DFT results

Task: estimate the DFT (r2SCAN) result for an O atom (bonded to 3 Ga and 1 Zn; 2.40 Å from the defect) at an O vacancy with one H 3.0 Å away (charge -1; as H on metal; the missing O was bonded to 2 Ga and 2 Zn; the metals nearest to the vacant site are Ga at 1.1 Å, Ga at 1.7 Å, Zn at 2.5 Å, Ga at 3.2 Å and Zn at 3.4 Å) in amorphous GaZnO_x (Ga/Zn = 2/1) (remark: not checked against measurements; a learned potential made the glass; metals trap two of the electrons; includes a lasting rearrangement of the glass; without the cell's charged background, about 0.2 eV higher per unit of positive charge; with the core hole its sign may differ).
Answer: initial-state O 1s binding-energy shift (relative to its element's mean in the defect-free film) 0.03 eV and initial-state O 1s binding-energy shift (relative to the same atom without the defect) 0.51 eV

Q: What does DFT (r2SCAN) give for an O atom (bonded to 2 In and 1 Ga; 3.13 Å from the defect) at an O vacancy (charge 0; the missing O was bonded to 2 In, 1 Ga and 1 Zn; nearest metals Zn at 1.7 Å, Ga at 1.7 Å, In at 2.4 Å, In at 2.4 Å and Ga at 3.3 Å) in amorphous In-Ga-Zn oxide (In:Ga:Zn = 4:1:1) (remark: not checked against measurements; a learned potential made the glass; with the core hole its sign may differ)?
A: The initial-state O 1s binding-energy shift (relative to its element's mean in the defect-free film) is 0.28 eV and the initial-state O 1s binding-energy shift (relative to the same atom without the defect) is 0.16 eV.